Relaxed structures from a DFT study of the reaction HCl(g) → Cl* + H* (dissociative adsorption) at two atoms of one trimer (bare As and bare As) on clean InAs(111)B-2×2

They can include metastable forms and reference structures, such as a clean host or a free molecule. Learned potentials proposed many of the starting structures, and made any amorphous part.

A slab (As48ClH19In36), relaxed in r2SCAN+rVV10 with the first 45 atoms held:
104
Lattice="14.8993 0 0 7.4496 12.9031 0 0 0 30" pbc="T T F"
H 3.526 0.086 6
H 5.761 1.204 6
H 13.061 3.011 6
H 10.976 4.388 6
H 13.211 5.505 6
H 5.611 7.312 6
H 18.425 8.689 6
H 5.761 9.806 6
H 13.061 11.613 6
As 4.966 0 6.51
As 12.416 4.301 6.51
As 4.966 8.602 6.51
H 12.416 0 7.4
H 1.242 2.151 7.4
H 8.691 2.151 7.4
H 4.966 4.301 7.4
H 8.691 6.452 7.4
H 16.141 6.452 7.4
H 12.416 8.602 7.4
H 8.691 10.753 7.4
H 16.141 10.753 7.4
In 4.966 0 9.15
In 12.416 0 9.15
In 1.242 2.151 9.15
In 8.691 2.151 9.15
In 4.966 4.301 9.15
In 12.416 4.301 9.15
In 8.691 6.452 9.15
In 16.141 6.452 9.15
In 4.966 8.602 9.15
In 12.416 8.602 9.15
In 8.691 10.753 9.15
In 16.141 10.753 9.15
As 0 0 10.028
As 7.45 0 10.028
As 3.725 2.151 10.028
As 11.175 2.151 10.028
As 7.45 4.301 10.028
As 14.899 4.301 10.028
As 3.725 6.452 10.028
As 11.175 6.452 10.028
As 7.45 8.602 10.028
As 14.899 8.602 10.028
As 11.175 10.753 10.028
As 18.624 10.753 10.028
In 14.811 -0.001 12.628
In 7.359 4.301 12.628
In 14.814 8.605 12.628
In 7.432 0.003 12.705
In 11.241 2.099 12.658
In 3.792 2.201 12.659
In 14.882 4.297 12.704
In 3.789 6.403 12.659
In 11.239 6.499 12.658
In 7.425 8.602 12.703
In 11.241 10.707 12.658
In 18.69 10.804 12.659
As 2.478 0.001 13.187
As 9.926 4.299 13.181
As 17.378 8.603 13.186
As 9.938 0 13.608
As 2.49 4.301 13.607
As 9.936 8.603 13.594
As 13.672 2.144 13.666
As 6.223 2.155 13.67
As 6.222 6.446 13.666
As 13.675 6.454 13.657
As 6.223 10.757 13.669
As 13.674 10.752 13.663
In 2.489 0.004 15.722
In 9.931 4.299 15.715
In 17.381 8.61 15.722
In 10.144 0 16.303
In 13.552 1.959 16.345
In 6.106 2.336 16.349
In 2.696 4.298 16.302
In 6.094 6.265 16.344
In 13.579 6.598 16.331
In 10.099 8.604 16.285
In 13.564 10.592 16.34
In 21 10.936 16.348
As 4.837 0.005 16.908
As 1.303 2.041 16.885
As 8.76 2.263 16.892
As 12.284 4.292 16.893
As 8.75 6.334 16.886
As 16.22 6.565 16.897
As 19.737 8.599 16.892
As 16.21 10.645 16.903
As 8.755 10.873 16.895
As 12.393 8.585 17.526
As 4.949 4.299 17.622
As 19.849 12.9 17.622
As 3.921 0.012 19.18
As 1.759 1.253 19.158
As 9.219 3.06 19.163
As 11.376 4.307 19.165
As 9.219 5.555 19.16
As 16.666 7.362 19.172
As 18.832 8.598 19.165
As 16.677 9.854 19.176
As 9.222 11.659 19.169
H 12.85 9.391 19.648
Cl 13.231 10.035 20.729

A slab (As48ClH19In36), relaxed in r2SCAN+rVV10 with the first 45 atoms held:
104
Lattice="14.8993 0 0 7.4496 12.9031 0 0 0 30" pbc="T T F"
H 3.526 0.086 6
H 5.761 1.204 6
H 13.061 3.011 6
H 10.976 4.388 6
H 13.211 5.505 6
H 5.611 7.312 6
H 18.425 8.689 6
H 5.761 9.806 6
H 13.061 11.613 6
As 4.966 0 6.51
As 12.416 4.301 6.51
As 4.966 8.602 6.51
H 12.416 0 7.4
H 1.242 2.151 7.4
H 8.691 2.151 7.4
H 4.966 4.301 7.4
H 8.691 6.452 7.4
H 16.141 6.452 7.4
H 12.416 8.602 7.4
H 8.691 10.753 7.4
H 16.141 10.753 7.4
In 4.966 0 9.15
In 12.416 0 9.15
In 1.242 2.151 9.15
In 8.691 2.151 9.15
In 4.966 4.301 9.15
In 12.416 4.301 9.15
In 8.691 6.452 9.15
In 16.141 6.452 9.15
In 4.966 8.602 9.15
In 12.416 8.602 9.15
In 8.691 10.753 9.15
In 16.141 10.753 9.15
As 0 0 10.028
As 7.45 0 10.028
As 3.725 2.151 10.028
As 11.175 2.151 10.028
As 7.45 4.301 10.028
As 14.899 4.301 10.028
As 3.725 6.452 10.028
As 11.175 6.452 10.028
As 7.45 8.602 10.028
As 14.899 8.602 10.028
As 11.175 10.753 10.028
As 18.624 10.753 10.028
In 14.811 -0.001 12.628
In 7.358 4.297 12.628
In 14.811 8.607 12.628
In 11.238 2.097 12.659
In 3.793 2.199 12.658
In 14.881 4.301 12.705
In 3.789 6.403 12.658
In 11.243 6.505 12.656
In 7.43 8.603 12.705
In 11.244 10.706 12.659
In 18.688 10.804 12.658
In 14.879 12.901 12.708
As 2.479 0 13.183
As 9.928 4.303 13.168
As 17.376 8.603 13.183
As 2.491 4.299 13.602
As 9.94 8.604 13.601
As 17.386 12.901 13.611
As 13.671 2.145 13.663
As 6.223 2.152 13.673
As 6.223 6.446 13.662
As 13.675 6.457 13.663
As 13.673 10.749 13.678
As 6.22 10.757 13.665
In 2.487 0 15.718
In 9.941 4.315 15.7
In 17.38 8.607 15.718
In 13.55 1.96 16.339
In 2.695 4.296 16.296
In 6.096 6.264 16.337
In 13.561 6.645 16.339
In 10.15 8.611 16.294
In 20.998 10.934 16.343
In 17.592 12.89 16.31
In 6.096 2.328 16.355
In 13.555 10.576 16.363
As 4.829 -0.001 16.912
As 1.301 2.039 16.879
As 8.763 2.269 16.855
As 12.294 4.307 16.88
As 8.757 6.35 16.872
As 16.213 6.556 16.877
As 19.737 8.596 16.886
As 16.209 10.634 16.906
As 8.751 10.863 16.876
As 4.949 4.301 17.621
As 12.4 8.6 17.622
As 19.851 12.901 17.621
As 9.234 3.086 19.107
As 11.387 4.319 19.148
As 9.222 5.571 19.142
As 9.187 11.655 19.149
As 3.896 -0.001 19.177
As 1.737 1.244 19.153
As 16.68 7.33 19.151
As 18.834 8.575 19.159
As 16.678 9.825 19.174
Cl 7.478 0.036 20.022
H 8.121 1.166 20.048

A slab (As48ClH19In36), relaxed in r2SCAN+rVV10 with the first 45 atoms held:
104
Lattice="14.8993 0 0 7.4496 12.9031 0 0 0 30" pbc="T T F"
H 3.526 0.086 6
H 5.761 1.204 6
H 13.061 3.011 6
H 10.976 4.388 6
H 13.211 5.505 6
H 5.611 7.312 6
H 18.425 8.689 6
H 5.761 9.806 6
H 13.061 11.613 6
As 4.966 0 6.51
As 12.416 4.301 6.51
As 4.966 8.602 6.51
H 12.416 0 7.4
H 1.242 2.151 7.4
H 8.691 2.151 7.4
H 4.966 4.301 7.4
H 8.691 6.452 7.4
H 16.141 6.452 7.4
H 12.416 8.602 7.4
H 8.691 10.753 7.4
H 16.141 10.753 7.4
In 4.966 0 9.15
In 12.416 0 9.15
In 1.242 2.151 9.15
In 8.691 2.151 9.15
In 4.966 4.301 9.15
In 12.416 4.301 9.15
In 8.691 6.452 9.15
In 16.141 6.452 9.15
In 4.966 8.602 9.15
In 12.416 8.602 9.15
In 8.691 10.753 9.15
In 16.141 10.753 9.15
As 0 0 10.028
As 7.45 0 10.028
As 3.725 2.151 10.028
As 11.175 2.151 10.028
As 7.45 4.301 10.028
As 14.899 4.301 10.028
As 3.725 6.452 10.028
As 11.175 6.452 10.028
As 7.45 8.602 10.028
As 14.899 8.602 10.028
As 11.175 10.753 10.028
As 18.624 10.753 10.028
In 14.81 0 12.629
In 7.36 4.302 12.629
In 14.814 8.603 12.628
In 7.433 0.005 12.704
In 11.242 2.102 12.659
In 3.792 2.199 12.659
In 14.883 4.296 12.704
In 3.791 6.401 12.658
In 11.238 6.499 12.658
In 7.426 8.602 12.704
In 11.238 10.706 12.658
In 18.692 10.804 12.659
As 2.476 0.001 13.187
As 9.926 4.3 13.186
As 17.379 8.603 13.182
As 9.94 0.001 13.605
As 2.491 4.3 13.605
As 9.935 8.603 13.595
As 13.672 2.145 13.67
As 6.223 2.155 13.67
As 6.222 6.447 13.669
As 13.674 6.453 13.655
As 6.223 10.757 13.669
As 13.674 10.752 13.657
In 9.929 4.305 15.721
In 17.385 8.604 15.716
In 9.929 12.901 15.722
In 10.151 0.006 16.3
In 6.106 2.337 16.35
In 2.7 4.294 16.3
In 6.098 6.269 16.348
In 13.573 6.596 16.328
In 10.116 8.605 16.286
In 13.57 10.609 16.332
In 21.003 10.936 16.349
In 13.557 1.964 16.35
As 4.83 0.008 16.905
As 1.31 2.04 16.892
As 8.761 2.261 16.889
As 12.282 4.294 16.9
As 8.752 6.343 16.891
As 16.217 6.559 16.883
As 19.734 8.603 16.898
As 16.215 10.646 16.887
As 8.755 10.866 16.898
As 12.415 8.6 17.522
As 12.403 -0.001 17.622
As 4.952 4.301 17.622
As 1.766 1.247 19.165
As 9.216 3.059 19.161
As 11.37 4.314 19.173
As 9.211 5.555 19.167
As 16.659 7.352 19.158
As 18.815 8.601 19.168
As 16.656 9.847 19.16
As 9.212 11.653 19.175
As 11.368 12.893 19.179
H 11.613 8.625 19.702
Cl 10.98 8.66 20.853

A slab (As48ClH19In36), relaxed in r2SCAN+rVV10 with the first 45 atoms held:
104
Lattice="14.8993 0 0 7.4496 12.9031 0 0 0 30" pbc="T T F"
H 3.526 0.086 6
H 5.761 1.204 6
H 13.061 3.011 6
H 10.976 4.388 6
H 13.211 5.505 6
H 5.611 7.312 6
H 18.425 8.689 6
H 5.761 9.806 6
H 13.061 11.613 6
As 4.966 0 6.51
As 12.416 4.301 6.51
As 4.966 8.602 6.51
H 12.416 0 7.4
H 1.242 2.151 7.4
H 8.691 2.151 7.4
H 4.966 4.301 7.4
H 8.691 6.452 7.4
H 16.141 6.452 7.4
H 12.416 8.602 7.4
H 8.691 10.753 7.4
H 16.141 10.753 7.4
In 4.966 0 9.15
In 12.416 0 9.15
In 1.242 2.151 9.15
In 8.691 2.151 9.15
In 4.966 4.301 9.15
In 12.416 4.301 9.15
In 8.691 6.452 9.15
In 16.141 6.452 9.15
In 4.966 8.602 9.15
In 12.416 8.602 9.15
In 8.691 10.753 9.15
In 16.141 10.753 9.15
As 0 0 10.028
As 7.45 0 10.028
As 3.725 2.151 10.028
As 11.175 2.151 10.028
As 7.45 4.301 10.028
As 14.899 4.301 10.028
As 3.725 6.452 10.028
As 11.175 6.452 10.028
As 7.45 8.602 10.028
As 14.899 8.602 10.028
As 11.175 10.753 10.028
As 18.624 10.753 10.028
In 14.805 0.005 12.628
In 7.383 4.309 12.633
In 14.806 8.593 12.627
In 11.249 2.116 12.659
In 3.777 2.203 12.655
In 14.873 4.302 12.706
In 3.784 6.398 12.656
In 11.245 6.493 12.658
In 7.432 8.606 12.705
In 11.233 10.698 12.659
In 18.692 10.8 12.658
In 14.877 12.892 12.703
As 9.938 4.302 13.24
As 17.374 8.602 13.177
As 9.923 12.901 13.179
As 9.939 0.007 13.595
As 6.221 2.156 13.639
As 2.483 4.302 13.61
As 6.219 6.448 13.65
As 9.938 8.595 13.609
As 13.675 2.147 13.672
As 13.673 6.454 13.671
As 13.668 10.742 13.661
As 6.223 10.758 13.666
In 2.461 0.006 15.714
In 17.38 8.581 15.711
In 10.082 4.34 15.78
In 6.007 2.332 16.297
In 2.674 4.308 16.312
In 6.106 6.274 16.318
In 10.142 8.612 16.307
In 13.548 10.55 16.334
In 21 10.938 16.345
In 17.633 12.831 16.281
In 13.518 2.045 16.355
In 13.516 6.565 16.357
As 8.716 2.218 16.745
As 1.291 2.044 16.883
As 8.754 6.345 16.894
As 16.188 6.561 16.887
As 19.733 8.6 16.887
As 16.202 10.62 16.884
As 8.751 10.866 16.89
As 12.269 12.886 16.885
As 12.31 4.307 17.138
As 12.416 0.016 17.608
As 4.951 4.313 17.608
As 12.406 8.586 17.604
As 9.139 3.178 18.905
As 3.916 0.007 19.158
As 1.759 1.254 19.154
As 8.986 5.611 19.23
As 16.667 7.346 19.157
As 18.825 8.59 19.158
As 16.669 9.84 19.158
As 9.207 11.663 19.16
As 11.174 4.338 19.591
H 8.567 2.487 20.11
Cl 9.972 4.2 21.787
